First-principles data

[GGA-PBEsol] Li2CdSnBr6 (R3, no. 146): bulk modulus = 26 GPa
[r²SCAN] MgZnS2 (P-4m2): heat of formation = -1.30 eV/atom
[LDA] HfRuRhAl (F-43m, no. 216): bulk modulus = 227 GPa
[GAM] L12 Pt3Cd, +1.6% isotropic strain within the (001) plane (remark: without LO-TO splitting): maximum zone-center phonon frequency (no LO-TO splitting) = 189 cm⁻¹
[r²SCAN] ZrSnS4 (I-4, no. 82): average volume per atom = 29.8 Å^3/atom
[Stillinger-Weber (force field)] Hg2Zn3S5 (R3m), -1% uniaxial strain along [11-20]: frequency of the lowest Γ-point optical mode (negative values denote imaginary frequencies) = 32.91 cm⁻¹
[r²SCAN] La6Sb3Se2S (C2/m, no. 12): average volume per atom = 31.6 Å^3/atom
[GGA-PBEsol] YSF (Pnma, no. 62), -1% isotropic strain within the (001) plane: frequency of the lowest Γ-point optical mode (negative values denote imaginary frequencies) = 41.60 cm⁻¹, relative permittivity εr (electronic contribution, averaged over directions) = 4.650, directionally averaged long-wavelength refractive index = 2.156
[r²SCAN] AgGaGeS4 (I-4, no. 82) (remark: without LO-TO splitting): maximum zone-center phonon frequency (no LO-TO splitting) = 391 cm⁻¹
[GGA-PBEsol] MoAu6Al (P4/mmm) (remark: not the ground state): S-wave velocity of the polycrystalline material = 1.266 km/s, elastic Debye temperature θD = 167.4 K
[BLYP] MgBi2HfO6 (R3, no. 146): calculated band gap = 3.29 eV
[GGA-PBEsol] Au2InAlS2Se2 (C2, no. 5), -2% isotropic strain within the (010) plane (remark: doubtful: two programs disagree under PBEsol): calculated band gap = 1.64 eV
[r2SCAN-L] Cu2CdSnS2Se2 (C2, no. 5): average volume per atom = 23.1 Å^3/atom
[HSE06] Hf2VPd2 (I4/mmm, no. 139): average volume per atom = 17.8 Å^3/atom
[BEEF-vdW] InSbCl6 (P312, no. 149): electron band mass = 0.97 m_e
[BEEF-vdW] Ti4MoRu3 (P4/mmm, no. 123): heat of formation = -0.58 eV/atom